Q: What does r2SCAN meta-GGA give for Hf3Pt5 in Pbam, no. 55?
A: The ΔEf is -1.11 eV per atom.

Q: What does MACE-MPA-0 (machine-learned potential) give for V2W5 in C2/m, no. 12 (remark: without LO-TO splitting)?
A: The highest-frequency Γ mode without LO–TO splitting is 279 1/cm.

Task: estimate the DFT (PBEsol) result for CuCd2GaS4 in I-42m, no. 121 (-1.5% uniaxial strain along [001]).
Answer: electron band mass 0.10 m₀

Task: estimate the HSE06+D3 result for As2Se3 in C2/m, no. 12 (at 1.5 GPa).
Answer: computed E_gap 1.00 eV
Experimentally, As2Se3 (amorphous) at ambient pressure has an optical gap of 1.73 eV (300 K, bulk glass).

Task: estimate the DFT (PBEsol) result for NiAlSn in F-43m, no. 216 (on the lattice of NiAlGe).
Answer: Debye temperature from elastic constants 403.2 K

Task: estimate the DFT (PBEsol) result for TlSe-type InGaSe2 in I4/mcm, no. 140 (+1.2% biaxial strain in the (001) plane).
Answer: ΔE vs. the undeformed cell 1.314 meV per atom and average in-plane normal stress (+ tensile, − compressive) 0.700 GPa

Task: estimate the DFT (PBEsol) result for In2GaAl2As5 in I-4m2, no. 119.
Answer: ΔEf -0.30 eV per atom

Task: estimate the EAM (force field) result for CoPtNi in P3m1 (-1.5% biaxial strain in the (11-20) plane).
Answer: ΔE vs. the undeformed cell 4.690 meV per atom and average in-plane normal stress (+ tensile, − compressive) -4.119 GPa

Task: estimate the HSE06 hybrid DFT result for Cs2PdHgBr6 in I4/mmm, no. 139.
Answer: cell length a 8.001 angstrom, c lattice constant 11.44 angstrom, calculated density 4.772 g cm⁻³ and nearest-neighbor distance averaged over all atoms 2.768 angstrom

Task: estimate the rVV10 result for PdSe in P6_3/mmc, no. 194.
Answer: D(E) averaged from about 0.2 eV below to about 0.2 eV above EF 0.523 states/eV per atom and mean Fermi velocity ⟨vF⟩ 4.348 10⁵ m/s

Q: What does PET-OMat-S (machine-learned potential) give for GeSnC in Imma?
A: The V/N is 21.4 A^3/atom.

Task: estimate the SevenNet-l3i5 (machine-learned potential) result for SrTiSb in I4/mmm, no. 139 (remark: doubtful: it relaxed to a cell whose proportions differ from the given one's by over 8%).
Answer: C44 18.95 GPa, Poisson's ratio (Hill) 0.287, polycrystalline longitudinal sound velocity 3.724 km s⁻¹, polycrystalline transverse sound velocity 2.035 km s⁻¹ and Debye temperature from elastic constants 216.4 K